HSE06 gives La3Pt3P2 in Cmcm (remark: doubtful: it includes the strain energy of another functional's geometry) a formation enthalpy of -1.41 eV/atom.
SevenNet-0 (machine-learned potential) gives NbTiHfN3 in P3m1 a formation enthalpy of -1.52 eV/atom.
rMS-RPBEl gives V2RbCsN4 in F-43m a formation enthalpy of -0.60 eV/atom.
HSE06 predicts that PdGaF6 in P-1 (remark: doubtful: it includes the strain energy of another functional's geometry) has a formation enthalpy of -1.94 eV/atom.
PET-MAD-S 1.6 (machine-learned potential) gives Pb6S2SeTe3 in C2/m a formation enthalpy of -0.59 eV/atom.
SevenNet-l3i5 (machine-learned potential) predicts that Pd7Te in Fm-3m has a formation enthalpy of -0.15 eV/atom.
PBEsol gives BiGaNi2TiHf in Fdd2 a formation enthalpy of -0.48 eV/atom.
PBEsol predicts that D019 Ir3W has a formation enthalpy of -0.36 eV/atom.